{"compound": "RuCp2 adsorbed on α-quartz SiO2(10-10) with 7.6 vicinal silanols per nm²", "system": "coverage 0.76 per nm², intact", "method": "rev-vdW-DF2//r²SCAN+rVV10", "remark": "the same calculation in r2SCAN+rVV10 missed its lab check", "adsorption energy (negative if bound) [eV]": -0.51}
{"compound": "Al(CH3)3 adsorbed on Al-terminated Al3Ta(110) precovered with 8.6 CH3O per nm²", "system": "1.4 nm² cell", "method": "RPBE//rev-vdW-DF2", "remark": "the same calculation in rev-vdW-DF2 missed its lab check on clean surfaces; an adsorbed state may be short-lived; the layer has a lower arrangement that the search missed", "adsorption energy (negative if bound) [eV]": 0.22}